Computed values

* Mn₂Co₃Si(112̄0) (space group P6₃/mmc), slab: large: RPBE adsorption energy of O by RPBE -0.689 eV
* La₃B₂N₄(110) (space group Immm): RPBE adsorption energy of O by RPBE -2.567 eV
* orthorhombic perovskite CaRuO₃(010): RPBE adsorption energy of O by RPBE 1.29 eV, adsorption energy of CO by RPBE -1.44 eV, adsorption energy of O less that of CO by RPBE 2.73 eV
* Ti5MnCo6 (space group Immm), (001) surface, slab: large: RPBE adsorption energy of O by RPBE -2.259 eV
* Ni₄Al₃Si(110) (space group Im3̄m), slab: large: RPBE adsorption energy of O by RPBE -0.41 eV
* W₂Mo₃ (space group I4/mmm): RPBE adsorption energy of O by RPBE -1.53 eV, adsorption energy of N by RPBE -1.72 eV, adsorption energy of N less that of O by RPBE -0.187 eV
* Ge₄Sb₂Te₇(0001) (space group R3̄m): RPBE adsorption energy of O by RPBE 1.94 eV, adsorption energy of CO by RPBE -0.01 eV, adsorption energy of O less that of CO by RPBE 1.95 eV
* NiRhP(111) (space group P4/nmm): RPBE adsorption energy of O by RPBE 0.83 eV, adsorption energy of N by RPBE 0.94 eV, adsorption energy of N less that of O by RPBE 0.119 eV
* L12 TiPd₃(111): RPBE adsorption energy of O by RPBE -0.39 eV, adsorption energy of OH by RPBE -0.84 eV, adsorption energy of O less that of OH by RPBE 0.45 eV
* CsCl-type MnRh(110): RPBE adsorption energy of O by RPBE -0.237 eV
* TiCoNi2 (space group Cmcm), (001) surface, slab: large: RPBE adsorption energy of O by RPBE -1.039 eV, adsorption energy of OOH by RPBE 2.74 eV, adsorption energy of O less that of OOH by RPBE -3.78 eV
* HfBeSi (space group P63/mmc), (11-20) surface: RPBE adsorption energy of O by RPBE -2.53 eV
* gamma′-Ni₃Ga(111): RPBE adsorption energy of O by RPBE 0.368 eV
* Pd5SbSe (space group P4/mmm), (001) surface: RPBE adsorption energy of O by RPBE 2.535 eV, adsorption energy of OOH by RPBE 4.35 eV, adsorption energy of O less that of OOH by RPBE -1.82 eV
* ErMo₂Al₄(110) (space group I4/mmm): RPBE adsorption energy of O by RPBE -1.56 eV, adsorption energy of C by RPBE 1.56 eV, adsorption energy of C less that of O by RPBE 3.12 eV
* Zr₄Pd₂N (space group Fd3̄m): RPBE (remark: −3.43 eV and −3.06 eV on other faces) adsorption energy of O by RPBE -3.329 eV
* GdNi₅(101̄0) (space group P6/mmm): RPBE adsorption energy of O by RPBE -1.592 eV
* GdCo₂Ni₂B(001) (space group Cmm2): RPBE adsorption energy of O by RPBE -0.85 eV
* FeCo6In3 (space group P21/m), (100) surface: RPBE adsorption energy of O by RPBE 0.30 eV, adsorption energy of CO by RPBE -1.32 eV, adsorption energy of O less that of CO by RPBE 1.62 eV
* Sc₃SbTe₂(100) (space group Immm), slab: large: RPBE adsorption energy of O by RPBE -3.011 eV
* CrNb₃S₆(0001) (space group P6₃22): RPBE adsorption energy of O by RPBE -0.44 eV, adsorption energy of CO by RPBE -1.26 eV, adsorption energy of O less that of CO by RPBE 0.83 eV
* TaW₂B₄(112) (space group Immm): RPBE adsorption energy of O by RPBE -0.87 eV, adsorption energy of CO by RPBE -1.47 eV, adsorption energy of O less that of CO by RPBE 0.60 eV
* Zr₅Sn₃N(101̄0) (space group P6₃/mcm), slab: large: RPBE adsorption energy of O by RPBE -2.311 eV
* FeSi-type ZrSb(201), slab: large: RPBE adsorption energy of O by RPBE -2.27 eV
* FeNi4 (space group I4/m), (121) surface: RPBE adsorption energy of O by RPBE 0.04 eV
* Pd₂AgGa(001) (space group P4/mmm): RPBE adsorption energy of O by RPBE 2.15 eV
* Fe₂Ni₂Ga(011̄5) (space group R3̄m): RPBE adsorption energy of O by RPBE -0.314 eV
* K₂GeAs₂(010) (space group Ibam): RPBE (remark: relaxed again to a volume 12% larger than its try's) adsorption energy of O by RPBE 0.43 eV, adsorption energy of CO by RPBE -0.13 eV, adsorption energy of O less that of CO by RPBE 0.56 eV
* Gd₂Ni₂In(001) (space group Cmmm), slab: large: RPBE adsorption energy of O by RPBE -2.79 eV
* Mn₃Fe(110) (space group Pmmm): RPBE (remark: relaxed again into space group P4/mmm) adsorption energy of O by RPBE -1.15 eV, adsorption energy of N by RPBE -1.15 eV, adsorption energy of N less that of O by RPBE -0.002 eV
* Fe₃CoAl₄(101) (space group I4/mmm), slab: large: RPBE adsorption energy of O by RPBE -0.774 eV
* Ca₂Hg₇(0001) (space group P3̄m1): RPBE (remark: relaxed again to a volume 13% larger than its try's) adsorption energy of O by RPBE 1.25 eV, adsorption energy of CO by RPBE -0.07 eV, adsorption energy of O less that of CO by RPBE 1.32 eV